DFT results

With harmonic transition-state theory on optB88-vdW//rev-vdW-DF2, we obtain for *AlBrI3 → *AlI3 + *Br on the Al/Sc-terminated Al3Sc(111) facet (remark: the same calculation in rev-vdW-DF2 missed its lab check on barriers; a lower path, on which other bonds change too, may exist) a 200 °C forward rate constant, log10(k/s⁻¹) of 3.4, a 300 °C forward rate constant, log10(k/s⁻¹) of 5.1, a 400 °C forward rate constant, log10(k/s⁻¹) of 6.2 and a common logarithm of the rate constant of the back reaction in s⁻¹ per site, at 300 °C and unit coverages of -2.6. With r²SCAN+rVV10, we obtain for h-BN-like Al0.75Sc0.25N with 12.5% Hf and 4.17% compensating vacancies on the cation sublattice, constrained to be planar (σ = 0, single SQS configuration, Al28Sc12Hf6N48) a volume per cation of 22.44 Å3 and a c/a ratio of 1.259. Calculations on an In atom (bonded to 6 O and 1 H; to 6 O without the defect; 2.29 Å from the defect) at interstitial H (charge -1; as H on metal; nearest metals Ga at 1.7 Å, In at 2.3 Å, Ga at 2.5 Å, In at 2.8 Å and In at 3.1 Å) in amorphous indium-gallium oxide (1:5 In:Ga) with DFT-r2SCAN (remark: such values missed their lab check, which had only other elements; a learned potential made the glass; usually not the lowest form at this charge) yield a quadrupole coupling constant C_Q of ¹¹⁵In of 186 MHz and an asymmetry parameter of the nuclear quadrupole interaction of 0.72. With transition-state theory on ωB97M-V//r²SCAN+rVV10, we obtain for the ligand transfer F* + SiCl2(CH3)2 → Cl* + SiFCl(CH3)2, which hands Cl to the added Zr atom (originally bonded to 6 F) on β-ZrF4(100) with one ZrF4 adunit (1.54 nm² supercell) (remark: r2SCAN+rVV10 missed its lab check on barriers) a log10 of the reaction rate per free site (s⁻¹) from the gas at 1 Torr and 150 °C of -1.0, a log10 of the reaction rate per free site (s⁻¹) from the gas at 1 Torr and 250 °C of -0.8, a log10 of the reaction rate per free site (s⁻¹) from the gas at 1 Torr and 350 °C of -0.7, a log10(k/s⁻¹) from the adsorbed state at 150 °C of 4.3, a log10(k/s⁻¹) from the adsorbed state at 250 °C of 5.8 and a log10(k/s⁻¹) from the adsorbed state at 350 °C of 6.7. With DFT-r2SCAN, we obtain for an O interstitial defect (O_i) in alpha-Ge (at the measured lattice, charge 0, atom: Ge with 1 O at 1.79 Å and 3 Ge at 2.42 to 2.43 Å, 1.8 Å from the defect) a ground-state partial charge on germanium from Bader analysis of 0.57 e and a change in Ge Bader charge relative to the perfect crystal of 0.57 e. Calculations on an excess nitrogen atom in a-Ti37Al27C36 (average over simulation cells, lowest-energy site half occupied, in equilibrium with N2 treated as an ideal gas) with RPBE on rescaled r²SCAN geometries (remark: not checked against measurements; the glass itself settled at a site, which makes this unsure; a learned potential made the glass) yield a log10 of the gas pressure in bar at 25 °C of -44.6, a log10 of the gas pressure in bar at 100 °C of -33.9 and a log10 of the gas pressure in bar at 400 °C of -14.9. With PW6B95-D3(BJ)//ωB97X-D3(BJ), we obtain for the gas-phase ligand exchange MoF6 + TiCl4 → MoClF5 + TiCl3F (remark: not checked against measurements) a 298 K enthalpy of the transition structure for elementary step 2 of 2 on the singlet PES relative to infinitely separated reactants of 35.8 kJ mol⁻¹. With LAK on r²SCAN geometries, we obtain for a Ga atom (neighbours O at 1.81, 1.84 and 1.88 Å; H at 1.59 Å; nearest metal Ga at 2.81 Å; 1.59 Å from the defect) at interstitial H (charge -1; as H on metal; nearest metals Ga at 1.6 Å, Ga at 2.1 Å, Zn at 3.3 Å, In at 3.3 Å and Ga at 3.3 Å) in InGaZnO4 (amorphous) (remark: such values missed their lab check; a learned potential made the glass; usually not the lowest form at this charge) a NQCC C_Q for Ga-71 of 17.1 MHz and an asymmetry parameter of the nuclear quadrupole interaction of 0.27. With RPBE ΔSCF on r²SCAN+rVV10 geometries, we obtain for an O atom (bonded to C, and to Ir of the surface) of intact adsorbed acetic acid on bare Ir(111) surface (coverage = 0.98/nm2) (remark: not checked against measurements) an O 1s BE shift (after adding the work function of the surface without adsorbates, reference: O attached to C in AcOH vapor) of -0.68 eV. With ωB97M-V//ωB97X-D3(BJ), we obtain for the gas-phase dissociation Al(OMe)2⁺ → Al(OMe)⁺ + OCH3 (remark: not checked against measurements) a fragmentation energy at 0 K of 4.60 eV. Calculations on the reaction Ru(tmm)(CO)2* → Ru(CO)2* + tmm* on Ru/Si-terminated CsCl-type RuSi(110) (tmm: trimethylenemethane) with optB88-vdW//rev-vdW-DF2 (remark: the same calculation in rev-vdW-DF2 missed its lab check; close to its periodic image, so may depend on the cell's size) yield a barrier height from the adsorbed reactant to the transition state of 1.14 eV. With LAK, we obtain for NiAs2 (Pbca) (r2SCAN structure, axes a < b < c) a vF (Fermi-surface average) of 3.85 ×10⁵ m/s. With r²SCAN+rVV10, we obtain for single Ir atom on freestanding pristine monolayer WS2 in the 1H phase (adsorbed state, relaxed) a q_Bader(Ir) of 0.15 e, a Hirshfeld spin population of Ir, N↑ − N↓ of 0.62 μB, a net spin magnetization of 1 μB, a shortest Ir–S interatomic distance of 2.22 Å and a shortest Ir–W interatomic distance of 2.67 Å. With ωB97M-V//ωB97X-D3(BJ), we obtain for gaseous Ru(OH)3 (name: trihydroxoruthenium) (remark: not checked against measurements) an IE_v of 8.93 eV, an adiabatic ionization potential of 8.60 eV and an EA_vert of 1.16 eV. Calculations on the etch step *NbCl3 + *Cl → NbCl4(g) (the Nb is an adatom, and takes Cl from the terrace) on Nb(110) with 0.8 Cl/nm² on the terrace (1.23 nm² supercell) with r²SCAN+rVV10 (remark: not checked against measurements) yield a ΔEr for forming the adsorbed products, before they desorb of 0.38 eV and a reaction energy, final state the adsorbed product in its most stable form found of 0.19 eV. With DFT-PBEsol, we obtain for RP Sr4Ti3O10 ((001) film clamped to the lattice of SrVO3, space group Cmce, the ideal Ruddlesden-Popper cell's axes a ≤ b) (remark: the same calculation in PBEsol on the r2SCAN+rVV10 structure missed its lab check) an ε∞ along a of 5.80, a high-frequency dielectric constant along b of 5.80 and a cc component of the high-frequency dielectric tensor ε∞ of 5.46. With a collision-limit estimate on r²SCAN-D4//PBE0-D3(BJ), we obtain for the gas-phase reaction Ru(CO)3(tBu-dad) → Ru(CO)2(tBu-dad) + CO (tBu-dad: 1,4-di-tert-butyl-1,4-diazabutadiene) (remark: not checked against measurements; the functionals disagree widely; the program warned about an electronic state; a ground state's spin is unsure) a log₁₀ of the upper-bound high-pressure-limit rate coefficient in s⁻¹ at 200 °C of -1.1, a log₁₀ of the upper-bound high-pressure-limit rate coefficient in s⁻¹ at 300 °C of 2.3 and a log₁₀ of the upper-bound high-pressure-limit rate coefficient in s⁻¹ at 400 °C of 4.7. Calculations on the fcc Rh(111) surface with an added Rh layer whose lattice sites are randomly filled to a coverage of 0.5 ML (average of 2 samples, 100 Å² surface supercell) with PBEsol + Boltzmann transport (remark: the same calculation in r2SCAN missed its lab check) yield a diffuse scattering fraction 1 - p (0 for specular scattering) of 0.886 and a (ρ_film − ρ0)·t/2 for a thick film with two identical surfaces of 4.62 μΩ cm nm. Calculations on an O atom (bonded to 4 In at 2.16 to 2.23 Å) in amorphous In-Ga-Zn oxide (In:Ga:Zn = 3:1:2) (defect-free, quenched sample 6) with LAK on r²SCAN geometries (remark: such values missed their lab check; a learned potential made the glass) yield a ¹⁷O C_Q of 2.68 MHz. With ωB97X-D3(BJ), we obtain for gaseous GaCl2(NMe2) (name: dichloro(dimethylamido)gallium) a Ga–Cl interatomic distance (central atom to ligand) of 2.124 Å, a distance between the gallium and nitrogen atoms of 1.792 Å, a Cl–Ga–Cl valence angle of 119 deg and a ∠Cl–Ga–N of 121 deg. Calculations on an adatom of H on free-standing monolayer arsenene (buckled honeycomb) with rev-vdW-DF2 (remark: not checked against measurements) yield a ΔHf(q = 0) vs H2 gas of 1.08 eV. Calculations on a Zn atom (bonded to 5 O; to 6 O without the defect; 2.53 Å from the defect) at an O vacancy (charge +2; the missing O was bonded to 1 In, 1 Ga and 2 Zn; nearest metals Zn at 1.8 Å, In at 2.1 Å, Zn at 2.5 Å, Ga at 2.7 Å and Zn at 3.1 Å) in In-Ga-Zn oxide (amorphous, 2:1:3 metal atomic ratio) with DFT-r2SCAN (remark: such values missed their lab check; a learned potential made the glass; includes a lasting rearrangement of the glass) yield an electric quadrupole interaction constant C_Q(⁶⁷Zn) of -14.4 MHz and an asymmetry parameter of the nuclear quadrupole interaction of 0.29. With r²SCAN+rVV10//rev-vdW-DF2, we obtain for the decomposition of CH3CH* to CH3* + CH* on the Si-terminated (10-11) facet of hexagonal-phase MoSi2 (remark: the same calculation in rev-vdW-DF2 missed its lab check) a barrier height from the adsorbed reactant to the transition state of 1.91 eV. With PBE0-D3(BJ)//ωB97X-D3(BJ), we obtain for the gas-phase dissociation Ru(allyl)Br(CO) → Ru(allyl)Br + CO (remark: not checked against measurements) a BDE at 0 K of 2.11 eV. With binary-encounter-Bethe (BEB) theory on Hartree-Fock orbitals with an ωB97M-V threshold, we obtain for gaseous Sn(vinyl)4 (name: tetravinyltin) (remark: not checked against measurements) an electron-impact total ionization cross section (TICS) at 10 eV of 0.195 Å², an electron-impact total ionization cross section (TICS) at 12 eV of 1.67 Å², an electron-impact total ionization cross section (TICS) at 15 eV of 4.45 Å², an electron-impact total ionization cross section (TICS) at 20 eV of 9.44 Å², an electron-impact total ionization cross section (TICS) at 30 eV of 16.8 Å² and an electron-impact total ionization cross section (TICS) at 50 eV of 22.5 Å². Calculations on Cl loss from SiH3Cl* to give SiH3* and Cl* on Si-terminated C49-TiSi2(021) (a axis shortest, b axis longest) with rev-vdW-DF2 (remark: further bonds break past the saddle) yield a silicon-chlorine distance in the activated complex (bond being broken) of 2.23 Å, an imaginary frequency of the transition state (magnitude, rigid slab) of 30 1/cm, a net Bader charge on the adsorbate in the activated complex of -0.60 e and a change in forward activation energy on including zero-point energy of -0.07 eV. With r²SCAN ΔSCF on r²SCAN+rVV10 geometries, we obtain for a C atom (bonded to H and 2 C; one of 3 alike) of intact adsorbed pyridine on bare NiAl (110) substrate (coverage = 1.08/nm2) (remark: not checked against measurements) an initial-state part of the C 1s shift (relative to C bonded to H and 2 C in gaseous pyridine, 1.39 and 1.39 Å from its heavy neighbours, after adding the adsorbate-free surface's work function) of 1.83 eV. With HSE06 on r²SCAN+rVV10 geometries, we obtain for polar orthorhombic (Pca21) Hf0.75Zr0.25O2 (unstressed, one Hf24Zr8O64 SQS, uniform polarization inversion, polar → tetragonal → reversed polar) a computed band-gap energy (at the transition state) of 6.16 eV. Calculations on a surface Mo atom (bonded to O and 10 Mo, and to Cl of the adsorbate; 1.1 Å below the adsorbate-free surface's top heavy atom; one of 4 alike) beside reacted Si2Cl6 (split into Cl4Si2 (on O) and 2 × Cl (on Mo)) on half-monolayer (2×1) phase of O in triply coordinated sites on Mo(110) (coverage = 0.89/nm2) with r²SCAN+rVV10 (remark: other products may be lower) yield an interatomic distance between bonded Mo and O atoms of 2.03 Å, a Mo-Mo bond length (min) of 2.60 Å, a longest Mo–Mo bond of 3.23 Å and an interatomic distance of the Mo-Cl bond (substrate to adsorbate) of 2.66 Å. Calculations on β-Si3N4(0001) with 6.0 NH2 and 6.0 NH per nm², after replacing 2.0 NH2 per nm² by F (1.50 nm² supercell) with HSE06//r²SCAN+rVV10 yield a shift of the vacuum level from the unmodified surface, relative to the potential deep in the slab of 0.58 eV. With TASK on r²SCAN geometries, we obtain for crystalline InGaZnO4 (R3m) at a substitutional W doping level of 1.4×10²¹/cm³ (Zn-site fraction 11.1%) (periodically doped crystal, Ga and Zn segregated by layer, neutral dopants in a Cs configuration, cell held at the pristine r2SCAN size and shape, no spin-orbit interaction) (remark: not checked against measurements) a band velocity at the Fermi surface normalized to the undoped band's (corrected for the dopant array's band folding) of 1, an unfolded-band spectral weight at kF of 94 %, a W character of the band at the Fermi surface of 2.5 % and a percentage contribution of the replaced atom to the undoped band at the Fermi level of 1.1 %. Calculations on the aqueous conversion of [Zn(C3H4N2)(OH)(H2O)3]⁺ (trigonal bipyramidal, singlet, ligand bound by 1 ring N, protonated at ring N) to [Zn(C3H4N2)(OH)(H2O)2]⁺ (tetrahedral, singlet, ligand bound by 1 ring N, protonated at ring N) (balanced by liquid water; ligand, in any protonation state: pyrazole) with LC-ωPBE-D3(BJ)/SMD//B3LYP-D4 with no outer waters (remark: not checked against measurements) yield a ΔG⦵ at 25 °C of -6.4 kJ mol⁻¹.